Computed values

- TiSi₂ (Fddd, #70), Nᵢ migration, a shortest and c longest, highest-energy transition state for migration within the (001) plane, N with 3 Si and 2 Ti neighbors: r²SCAN shortest N-Si distance 1.83 Å, shortest N-Ti distance 1.87 Å, distance of N from the nearest ideal Si site 1.60 Å, length of N's hop 1.70 Å